Formula & Theory & ΔE$_{v}$ (La$_{2}$O$_{3}$ relative to Na$_{2}$O) [eV] & ΔE$_{c}$ (La$_{2}$O$_{3}$ relative to Na$_{2}$O) [eV] \\
\hline
La$_{2}$O$_{3}$(110) (Ia$\bar{3}$)/Na$_{2}$O(110) (Fm$\bar{3}$m) stack & r2SCAN+rVV10 with HSE06 band edges & -0.0859 & 1.23 \\